DFT results

cubic double perovskite Sr$_2$GaSbO$_6$ / PW91 (remark: doubtful) / harmonic average of the effective mass of holes over crystal directions 1.104 m_e
MoVS2Se2 [P-6m2] / PBE+D3(BJ) / mass per unit volume 5.691 g/cc / average nearest-neighbor distance 2.438 Å / unit cell dimension a 3.217 Å / lattice parameter c 12.01 Å / ⟨d⟩ from the V site to its 6 NNs 2.363 Å
CsCl-type CsBr / PBEsol+D3(BJ) / m$_e$* 0.40 m_e
cubic Heusler Mn$_3$Ge [No. 225] / r²SCAN (remark: doubtful) / atomic volume 13 A^3/atom